Simulation summary

1. InP(100)-(2×2), ending in P dimers with one H each, recoil ejection of H from the surface, kick along the outward normal to the H atom, which has 1 H-P bond to the surface and is outermost, 1.39 nm² cell at 0 K, one trajectory after a recoil of 3.532 eV: r2SCAN molecular dynamics instantaneous E_k of H in the surface-normal direction at 2.22 fs 2.27 eV, instantaneous E_k of H in the surface-normal direction at 5.36 fs 0.86 eV, instantaneous E_k of H in the surface-normal direction at 10.44 fs 0.34 eV, instantaneous E_k of H in the surface-normal direction at 18.03 fs 0.17 eV